Computed values

## Na3BeZn2P3 (space group Cmcm), (001) surface
DFT-r2SCAN results
remark: may be polar
surface energy σ: 1.0 J/m²

## K2AlF5 (space group P4/mmm)
DD-RSH-CAM results
calculated E_gap: 13.7 eV

## Sn₂TeSe (space group Pmc2₁), (112) face
DFT-r2SCAN results
surface energy σ: 0.2 J/m²

## Co3BeSi2P2 (space group R-3m)
DFT-r2SCAN results
total magnetic moment per atom: 0.0 μB/atom

## LiMg₁₂Ni₄TcO₁₈ (space group P4/nmm)
r²SCAN+U results
remark: the magnetic order is undecided
highest magnetic moment on any atom: 1.68 μB
spontaneous magnetization: 0.00 T
FM stabilisation energy against the most favourable competing order: -37 meV per magnetic atom

## KFe₆Co₆Ge₆ (space group P-6)
DFT-r2SCAN results
theoretical density: 6.79 g/cm³
cohesion energy: 4.26 eV/atom
D(E_F): 0.372 per eV per atom

## NaBi₃O₈ (space group C2/m)
r²SCAN+rVV10 results
average volume per atom: 14 Å³ per atom

## Cs₃TlPb₄O₆ (space group P2₁/m)
DFT-HSE06 results
calculated min. direct gap: 3.21 eV
calculated E_g^SOC: 3.09 eV
theoretical density: 6.40 g/cm³
energy relative to competing phases: 0 meV atom⁻¹

## YScMg₆ (space group Fm-3m)
DFT-r2SCAN results
total magnetic moment per atom: 0.1 μB/atom

## TaVO5 (space group P4/n)
r²SCAN+U results
modulus of rigidity: 56 GPa
Young's modulus (Y): 125 GPa

## Ag2ZnSiTe4 (space group I-42m)
r²SCAN+rVV10 results
total magnetic moment per atom: 0.0 μB/atom

## Al2Ti3Se8Br2 (space group R-3m)
r²SCAN+rVV10 results
theoretical density: 3.80 g/cm³
energy relative to competing phases: 132 meV atom⁻¹
cohesion energy: 4.22 eV/atom

## SrPbW₂O₈ (space group I-4)
DFT-r2SCAN results
theoretical density: 7.36 g/cm³
energy relative to competing phases: 0 meV atom⁻¹
cohesion energy: 6.09 eV/atom

## AlZrF₇ (space group P2₁/c)
DFT-HSE06 results
calculated min. direct gap: 8.11 eV

## Ge2O3 (space group R-3)
DFT-HSE06 results
formation energy from the elements: -1.5 eV/atom

## Na₆Pt₂Te₃ (space group P6/mmm)
r²SCAN+rVV10 results
theoretical density: 4.40 g/cm³
cohesion energy: 2.95 eV/atom
D(E_F): 0.205 per eV per atom

## LiPrO₂ (space group P2₁/c)
DFT-HSE06 results
remark: 4f levels left out
calculated min. direct gap: 5.28 eV

## Na4SiO4 (space group P-421c)
derived from HSE06, and from the study of self-trapping (r²SCAN, with the carrier's self-interaction removed), with any spin-orbit correction results
calculated E_g (incl. any SOC shift) − STH level depth: 2.79 eV

## Pr₃Nd₂Pt₂Bi (space group I-42m)
DFT-r2SCAN results
compression modulus: 58 GPa

## NdBeSiBN₄ (space group P31c), (10-11) face
DFT-r2SCAN results
remark: may be polar
surface energy σ: 1.9 J/m²

## iridium(VI) oxide (space group Pnna)
DFT-HSE06 results
calculated min. direct gap: 1.12 eV

## LiY₇Cu₁₆O₃₂ (space group P2)
DFT-HSE06 results
energy relative to competing phases: 47 meV atom⁻¹

## Ru₃IrSi₄ (space group R3)
DFT-r2SCAN results
calculated E_gap: 0.0 eV

## MgZr₁₆CdC₈Te₆ (space group Pm)
DFT-r2SCAN results
calculated E_gap: 0.0 eV